According to r2SCAN-D4//ωB97X-D3(BJ), the gas-phase dissociative ionization e⁻ + BMe2(SiMe3) → BMe2⁺ + SiMe3 + 2 e⁻ (remark: not checked against measurements) has a thermochemical threshold energy at 0 K of 9.42 eV.
At the B2GP-PLYP-D3(BJ)//ωB97X-D3(BJ) level, the gas-phase dissociative ionization e⁻ + SbH2(NEt2) → SbH2 + NEt2⁺ (rearranged) + 2 e⁻ (remark: not checked against measurements) shows a thermochemical threshold energy at 0 K of 7.08 eV.
According to B2GP-PLYP-D3(BJ)//ωB97X-D3(BJ), TaCl$_{4}$(Me-amd) + e⁻ → TaCl$_{4}$⁻ + Me-amd (gas-phase DEA) (Me-amd: N,N'-dimethylacetamidinato) (remark: not checked against measurements; a ground state's spin is unsure) has a thermochemical threshold energy at 0 K of 2.69 eV.
According to PBE0-D3(BJ)//ωB97X-D3(BJ), Cr(CO)$_{4}$⁻ formation through loss of neutral NH$_{3}$ in DEA to gaseous Cr(CO)$_{4}$(NH$_{3}$) (remark: not checked against measurements) has a thermochemical threshold energy at 0 K of -0.44 eV.